DFT results

formula & system & theory & remark & result \\
\hline
isolated neutral He–N atom pair & lowest state found, impact parameter b = 0, vs. E_cm & scalar-relativistic ωB97M-V & not checked against measurements & distance of closest approach (at 1000 eV) 0.1141 Å; distance of closest approach (at 3000 eV) 0.0505 Å \\
isolated neutral Zr–Rh atom pair & lowest state found, impact parameter b = 0, vs. E_cm & scalar-relativistic CCSD(T) & not checked against measurements & distance of closest approach (at 1 eV) 1.633 Å; distance of closest approach (at 3 eV) 1.589 Å; distance of closest approach (at 10 eV) 1.486 Å; distance of closest approach (at 30 eV) 1.332 Å; distance of closest approach (at 100 eV) 1.115 Å; distance of closest approach (at 300 eV) 0.905 Å \\
isolated neutral O–La atom pair & lowest state found, impact parameter b = 0, vs. E_cm & scalar-relativistic PBE0 & not checked against measurements & distance of closest approach (at 1 eV) 1.338 Å; distance of closest approach (at 3 eV) 1.307 Å; distance of closest approach (at 10 eV) 1.228 Å; distance of closest approach (at 30 eV) 1.099 Å; distance of closest approach (at 100 eV) 0.909 Å; distance of closest approach (at 300 eV) 0.699 Å \\
isolated neutral N–Ar atom pair & lowest state found, impact parameter b = 0, vs. E_cm & scalar-relativistic r2SCAN & not checked against measurements & distance of closest approach (at 1 eV) 2.125 Å; distance of closest approach (at 3 eV) 1.755 Å; distance of closest approach (at 10 eV) 1.204 Å; distance of closest approach (at 30 eV) 0.971 Å; distance of closest approach (at 100 eV) 0.748 Å; distance of closest approach (at 300 eV) 0.535 Å \\
isolated neutral Kr–Ag atom pair & lowest state found, impact parameter b = 0, vs. E_cm & scalar-relativistic CCSD(T) & not checked against measurements & distance of closest approach (at 3000 eV) 0.4707 Å \\
isolated neutral Ni–Te atom pair & lowest state found, impact parameter b = 0, vs. E_cm & scalar-relativistic ωB97M-V & not checked against measurements & distance of closest approach (at 1000 eV) 0.626 Å; distance of closest approach (at 3000 eV) 0.4514 Å \\
isolated neutral F–Ti atom pair & lowest state found, impact parameter b = 0, vs. E_cm & scalar-relativistic ωB97M-V & not checked against measurements & distance of closest approach (at 1000 eV) 0.3799 Å; distance of closest approach (at 3000 eV) 0.2338 Å \\
isolated neutral Ga–Bi atom pair & lowest state found, impact parameter b = 0, vs. E_cm & scalar-relativistic r2SCAN & not checked against measurements & distance of closest approach (at 300 eV) 0.931 Å; distance of closest approach (at 1000 eV) 0.690 Å; distance of closest approach (at 3000 eV) 0.506 Å \\
isolated neutral Ti–Xe atom pair & lowest state found, impact parameter b = 0, vs. E_cm & scalar-relativistic ωB97M-V & not checked against measurements & distance of closest approach (at 1 eV) 2.543 Å; distance of closest approach (at 3 eV) 2.171 Å; distance of closest approach (at 10 eV) 1.819 Å; distance of closest approach (at 30 eV) 1.504 Å; distance of closest approach (at 100 eV) 1.162 Å; distance of closest approach (at 300 eV) 0.879 Å \\
an isolated pair of neutral Cl and Lu atoms & lowest electronic state found, head-on collision, by centre-of-mass energy & scalar-relativistic PBE0 & not checked against measurements & distance of closest approach (at 1000 eV) 0.581 Å; distance of closest approach (at 3000 eV) 0.4121 Å \\
isolated neutral Sr–Pd atom pair & lowest state found, impact parameter b = 0, vs. E_cm & scalar-relativistic MP2 & not checked against measurements & distance of closest approach (at 1 eV) 1.845 Å; distance of closest approach (at 3 eV) 1.753 Å; distance of closest approach (at 10 eV) 1.588 Å; distance of closest approach (at 30 eV) 1.385 Å; distance of closest approach (at 100 eV) 1.135 Å; distance of closest approach (at 300 eV) 0.910 Å \\
isolated neutral As–Ba atom pair & lowest state found, impact parameter b = 0, vs. E_cm & scalar-relativistic Hartree-Fock & not checked against measurements & distance of closest approach (at 1000 eV) 0.678 Å; distance of closest approach (at 3000 eV) 0.4767 Å \\
isolated neutral In–W atom pair & lowest state found, impact parameter b = 0, vs. E_cm & scalar-relativistic Hartree-Fock & not checked against measurements; lacks spin-orbit coupling, which matters here & distance of closest approach (at 1 eV) 2.373 Å; distance of closest approach (at 3 eV) 2.159 Å; distance of closest approach (at 10 eV) 1.862 Å; distance of closest approach (at 30 eV) 1.567 Å; distance of closest approach (at 100 eV) 1.249 Å \\
isolated neutral Mg–Ni atom pair & lowest state found, impact parameter b = 0, vs. E_cm & scalar-relativistic Hartree-Fock & not checked against measurements & distance of closest approach (at 3000 eV) 0.2875 Å \\
isolated neutral O–Cr atom pair & lowest state found, impact parameter b = 0, vs. E_cm & scalar-relativistic MP2 & not checked against measurements & distance of closest approach (at 1000 eV) 0.3685 Å; distance of closest approach (at 3000 eV) 0.2284 Å \\
isolated neutral Ar–Ba atom pair & lowest state found, impact parameter b = 0, vs. E_cm & scalar-relativistic r2SCAN & not checked against measurements & distance of closest approach (at 1000 eV) 0.599 Å; distance of closest approach (at 3000 eV) 0.4088 Å \\